Computed values

Compound  Symmetry  Case  Method  Remark  Result
surface reaction CH2NH2* → CH2NH* + H* on the Si-terminated IrSi(011) surface (axes b < a < c)  -  -  harmonic transition-state theory on RPBE//rev-vdW-DF2  -  log10 of the forward rate constant in s⁻¹ at 200 °C 4.0; log10 of the forward rate constant in s⁻¹ at 300 °C 5.6; log10 of the forward rate constant in s⁻¹ at 400 °C 6.7; log10 of the reverse rate constant in s⁻¹ at 300 °C, per site at unit coverages 6.0
Mo2C  Pbcn  Mo migration by the vacancy mechanism, self-diffusion, axes a < c < b, rich limits set by the pure elements or spontaneous vacancies, ignoring other compounds  r2SCAN  this method missed its lab check; diffusion in real samples may be far faster  Mo-rich activation energy for diffusion via equilibrium vacancies 4.98 eV; C-rich activation energy for diffusion via equilibrium vacancies 4.73 eV
alpha-quartz SiO2  P3221  Sn on Si's site next to a vacancy of O, net spin 1 μB at charge -1 and 0 μB at charge -2  r2SCAN  the same atoms are lower as another defect; this method missed its lab check  (-1/-2) double acceptor level above the valence band 6.22 eV; (-1/-2) double acceptor level below the conduction band 0.38 eV
layered hexagonal (held flat) GaN with B on 16.7% of the cation sites  -  clamped to the wurtzite phase's (0001) plane at -3% biaxial strain, one quasi-random Ga40B8N48 cell  r2SCAN+rVV10  -  volume per cation site 22.95 Å3; c/a axial ratio 2.007; average in-plane stress (positive = tensile, negative = compressive) -13.8 GPa
the reaction Al(acac)* → Al* + acac* on Mo(321)  -  acac: acetylacetonate  harmonic transition-state theory on RPBE//rev-vdW-DF2  the saddle has no imaginary mode on a rigid slab; DFT didn't follow the whole path  log10 of the forward rate constant in s⁻¹ at 200 °C -0.2; log10 of the forward rate constant in s⁻¹ at 300 °C 2.0; log10 of the forward rate constant in s⁻¹ at 400 °C 3.6; log10 of the reverse rate constant in s⁻¹ at 300 °C, per site at unit coverages 3.4
CH3OH adsorbed on Ni/Si-terminated NiSi(010) (axes b < a < c)  -  -  rev-vdW-DF2  -  vibrational zero-point energy change accompanying adsorption 0.02 eV; q_ads (Bader) -0.15 e; ΔWF on adsorption, 1.16 nm² per adsorbate -0.76 eV; highest adsorbate normal-mode frequency (harmonic approximation) 3074 cm^-1
clean Cu(111)  -  N atom (bonded to 2 H and N, and to Cu of the surface; one of 2 alike) of intact adsorbed N2H4, at a coverage of 1.14/nm²  r2SCAN ΔSCF on r2SCAN+rVV10 geometries  -  N 1s binding energy (referenced to the Fermi level, calibrated to one measured line) 400.97 eV
SiF2 adsorbed on the clean Si-Co-Si-terminated CoSi2(111) surface  -  non-dissociative adsorption, θ = 0.91 nm⁻²  r2SCAN+rVV10  -  shortest Si(ads)–Si(surf) bond 2.40 Å; closest bonding distance of adsorbate Si to surface Co 2.16 Å; largest Δd(Si-F) on adsorption -0.013 Å
monoclinic HfO2  P21/c  La on Hf's site, charge +1, spin 1, about C1 symmetry, nucleus: Hf with 7 O at 2.00 to 2.31 Å, 2.11 Å from the atom with the most spin  PBEsol on HSE06 geometries  a lower, rearranged state exists; the isotropic part lacks core polarization  isotropic hyperfine coupling constant of ¹⁷⁷Hf -7.70 MHz; ¹⁷⁷Hf anisotropic hyperfine parameter b (A∥ = a + 2b) -0.51 MHz
gas-phase proton-transfer reaction Pt(CH2CHCH2)2 + HCl → Pt(CH2CHCH2)Cl + CH3CHCH2  -  -  transition-state theory with Eckart tunneling on PBE0-D3(BJ)//ωB97X-D3(BJ)  the same calculation in ωB97M-V missed its lab check on rates; a lower saddle may exist  log10 of the high-pressure-limit rate constant (cm³ molecule⁻¹ s⁻¹) at 100 °C -22.0; log10 of the high-pressure-limit rate constant (cm³ molecule⁻¹ s⁻¹) at 200 °C -20.1; log10 of the high-pressure-limit rate constant (cm³ molecule⁻¹ s⁻¹) at 300 °C -18.8; log10 of the high-pressure-limit rate constant (cm³ molecule⁻¹ s⁻¹) at 400 °C -17.9
pair of neutral He and Rb atoms in vacuum  -  collision: head-on, energy: CM frame, electronic state: lowest found  scalar-relativistic CCSD(T)  not checked against measurements  apsis of the collision at 1 eV 1.968 Å; apsis of the collision at 3 eV 1.646 Å; apsis of the collision at 10 eV 1.293 Å; apsis of the collision at 30 eV 0.954 Å; apsis of the collision at 100 eV 0.642 Å; apsis of the collision at 300 eV 0.4296 Å
a shorted capacitor of polar (Pca21) ZrO2 (111) between N-ended VN(111) electrodes  -  6 cation planes thick, rock-salt VN strained to fit the film, abrupt single-domain model, polarization counted from cubic fluorite, planes counted from the interface that the polarization points away from  r2SCAN+rVV10  not checked against measurements; the electrode is strained by up to 6.5%; an electrode reconstructed  average atoms-in-molecules (AIM) charge per cation in cation layer 1 2.65 e; average atoms-in-molecules (AIM) charge per cation in cation layer 2 2.68 e; average atoms-in-molecules (AIM) charge per cation in cation layer 3 2.68 e; average atoms-in-molecules (AIM) charge per cation in cation layer 4 2.68 e; average atoms-in-molecules (AIM) charge per cation in cation layer 5 2.68 e; average atoms-in-molecules (AIM) charge per cation in cation layer 6 2.59 e